Calculated properties

Q: What does LDA give for MnNi<sub>2</sub>Si [P4/mmm, tetragonal]?
A: The magnetic moment is 0.9 μB per atom.

Task: estimate the HSE06 result for Li<sub>3</sub>LaPSb [P3m1, trigonal].
Answer: theoretical smallest direct gap 1.404 eV